Calculated properties

[LAK on r2SCAN geometries] amorphous In-Ga mixed oxide with a molar In-to-Ga ratio of 2:1, In atom (bonded to 6 O at 2.00 to 2.56 Å), undefected host, quenched structure no. 8 (remark: such values missed their lab check, which had only other elements; a learned potential made the glass): ¹¹⁵In nuclear quadrupole coupling constant (C_Q) = -280 MHz
[r²SCAN] oxygen interstitial (O_i) in low-density amorphous InGaZnO₄, density 5.53 g/cc, charge -2, as an oxide ion, with O bonded to Zn at 1.87 Å, Ga at 1.90 Å, In at 2.32 Å (remark: a learned potential made the glass; a lower form exists): highest harmonic LVM wavenumber of the defect in a rigid host = 634 cm⁻¹, Bader charge of that O = -1.29 e
[DD-PBE0 on HSE06 geometries] hexagonal La₂O₃, substitutional Mn impurity at the La site, charge -1, spin 5/2, about C3v symmetry, nucleus: La with 7 O at 2.33 to 2.79 Å, 3.42 Å from the atom with the most spin, mean of 3 alike (remark: hardly checked against measurements for such a metal; the isotropic part lacks core polarization): isotropic HFCC for lanthanum-139 = 1.44 MHz, b(¹³⁹La) (A∥ = a_iso + 2b) = 0.24 MHz
[HISS] beta-Si₃N₄ (P6₃/m), substitutional Ge impurity at the Si site paired with a substitutional Hf impurity at the Si site, total magnetic moment 1 μB for q = -1 and 0 μB for q = -2, metastable configuration at q = -2 (remark: one charge is never the lowest (negative U); such values missed their lab check): reorganisation energy λ for q = -1, starting at the q = -2 equilibrium geometry = 1.72 eV, S (q = -1, from the q = -2 geometry) = 33, effective harmonic phonon energy of the q = -1 potential energy curve in the -1/-2 configuration coordinate diagram = 48 meV, reorganisation energy λ for q = -2, starting at the q = -1 equilibrium geometry = 1.31 eV, S (q = -2, from the q = -1 geometry) = 23, effective harmonic phonon energy of the q = -2 potential energy curve in the -1/-2 configuration coordinate diagram = 52 meV
[LDA] Pca2₁ HfO₂ with 6.25% Ba on cation sites, compensated by vacancies on 3.12% of O sites, on a (111) polar-phase template at -2% epitaxial strain, in its own energetically favored orientation, one Hf₃₀Ba₂O₆₂ quasirandom configuration (remark: not checked against measurements): smallest of the three pseudocubic lattice parameters = 4.931 Å, bpc (apc ≤ bpc ≤ cpc) = 5.015 Å, longest pseudocubic axis = 5.187 Å
[r2SCAN+rVV10] Si₀.₅Ge₀.₅(100) with each dimer bearing OH at its Si end and H at its Ge end, on alternating sides from dimer to dimer along the row, band of the Si-O stretch of OH bonded to Si (mixed with the bend of OH bonded to Si; motion of the slab's own bonds; the lower in wavenumber of 2 such; 3 modes per cell) at the reacting site before the step O-H* + MoO2Cl2 → O-MoO2Cl* + HCl, supercell cross-section 1.2 nm² (remark: not checked against measurements; one random arrangement of the alloy): integrated IR absorption intensity per cell, polarised along the surface normal = 230 km/mol
[GGA-PBEsol] CuAl2 (I4/mcm), randomly placed P atoms on Al sites, 11.9 per 100 lattice sites, or 18% of the Al sites (remark: many defects may have changed form on relaxing; not fully relaxed): typical nearest-neighbour P–P separation = 3.27 Å, typical nearest-neighbor distance from P to Cu = 2.38 Å, typical nearest-neighbor distance from P to Al = 2.47 Å, typical nearest-neighbour Cu–Cu separation = 2.44 Å, typical nearest-neighbor distance from Cu to Al = 2.50 Å, typical nearest-neighbour Al–Al separation = 2.71 Å
[r2SCAN + Landauer transport] manganese-containing Σ = 13 (510)[001] symmetrical tilt boundary in body-centred cubic Mo, replacing Mo, 3.95 solute atoms per nm² (remark: this method missed its lab check on pure metals' clean boundaries; the functionals differ widely on the added resistance; what a magnetic solute adds depends strongly on the functional; the functionals differ on the solute's moment; may not be converged): solute contribution to the specific grain boundary resistance = 0.13 fΩ m², RA = 0.718 fΩ m², mean electron reflectivity = 47.0 %, Landauer conductance per unit area = 0.6547 ×10¹⁵ S/m²
[harmonic transition-state theory on optB88-vdW//rev-vdW-DF2] dissociation of CH₃C(CH₃)CH₃* into CH₃C(CH₂)CH₃* and H* on the Si-terminated (112) surface of tetragonal WSi₂ precovered with 14.5 Si/nm², cell cross-section 1.24 nm^2 (remark: the same calculation in rev-vdW-DF2 missed its lab check on clean surfaces' barriers; the surface itself rearranges; an adsorbed state may be short-lived; the layer rearranges into a lower form than its reference; the search may have missed a lower arrangement of the layer): log10 of the reverse rate constant in s⁻¹ at 300 °C, per site at unit coverages = -8.9
[GGA-PBEsol] α-cristobalite SiO2(101) with 4.9 single silanols per nm², band of the rock of CH3 bonded to Si (mixed with the antisymmetric Si-C stretch of CH3 bonded to Si; the 2nd highest in wavenumber of 3 such; 2 modes per cell) at the reacting site before the step O-SiMe3* + ZnEt2 → O-ZnEt* + SiMe3Et (earlier: SiMe3(NMe2) binds at O-H and loses NMe2 as HNMe2), 1.6 nm² cell (remark: not checked against measurements): integrated IR absorption intensity per cell, polarised along the surface normal = 0.0 km/mol
[HSE] rutile TiO₂ (P4₂/mnm), substitutional Ru impurity at the Ti site, spin magnetic moments of 1 and 0 μB in charge states -1 and -2, respectively (remark: depends on the cell's size; the host also self-traps holes; such barriers missed their lab check, and real ones can be far lower): classical activation energy for hole capture at charge -2, from the CC diagram = 1.99 eV, Eb (Marcus), hole capture, q = -2 = 2.28 eV
[r2SCAN+rVV10] pristine In₀.₅Ga₀.₅As (110) facet, O atom (in O2; bonded to O, and to Ga of the surface) of reacted O3 (split into O2 (on As and Ga) and O (on As and Ga)), at a coverage of 0.69/nm² (remark: the alloy is an ordered stand-in; other products may be lower): O–O bond length = 1.47 Å, O–Ga(surf) bond length = 1.95 Å, vertical distance above the highest heavy atom of the adsorbate-free surface = -0.5 Å